{"compound": "bare α-Al2O3(0001)", "system": "Al atom (in CH3Al; bonded to C, and to 3 O of the surface) of reacted AlMe3 (split into CH3Al (on O) and 2 × CH3 (on Al)), coverage 0.73 per nm²", "method": "HSE06 ΔSCF on r²SCAN+rVV10 geometries", "remark": "its lab check passed, but had no case like this; its calibration, in a metal, may not carry over; other products may be lower", "core-level Al 2p3/2 binding energy (from the vacuum level of the adsorbate-free surface, calibrated to one measured line) [eV]": 78.80}